Computed values

1. NaScTi2N4 [R-3m]: DFT-r2SCAN theoretical density 4.22 g/cm^3, energy of cohesion 5.87 eV per atom
2. LiMgSi [P-62m]: DFT-r2SCAN theoretical density 1.96 g/cm^3, decomposition energy (negative if stable) 66 meV atom⁻¹, energy of cohesion 2.82 eV per atom, density of states at the Fermi level 0.21 per eV per atom